{"formula": "orthorhombic YF₃", "case": "start: r²SCAN, carriers: electrons", "xc": "G₀W₀@r2SCAN, with spin-orbit coupling where it matters, averaged at 300 K, over all directions", "mean effective mass of conduction electrons from one-shot GW [m_e]": 0.88}
{"formula": "La3CuSiS7", "sg": "P63", "case": "start: r²SCAN, carriers: both", "xc": "G₀W₀@r2SCAN, with spin-orbit coupling where it matters, averaged at 300 K, over all directions", "mean effective mass of conduction electrons from one-shot GW [m_e]": 0.54, "average effective mass of holes in one-shot GW [m_e]": 2.96}
{"formula": "4H-SiC", "sg": "P6₃mc", "case": "start: r²SCAN, carriers: electrons", "xc": "G₀W₀@r2SCAN, with spin-orbit coupling where it matters, averaged at 300 K, over all directions", "mean effective mass of conduction electrons from one-shot GW [m_e]": 0.35}
{"formula": "α-Ga₂O₃", "case": "start: r²SCAN, carriers: electrons", "xc": "G₀W₀@r2SCAN, with spin-orbit coupling where it matters, averaged at 300 K, over all directions", "mean effective mass of conduction electrons from one-shot GW [m_e]": 0.25}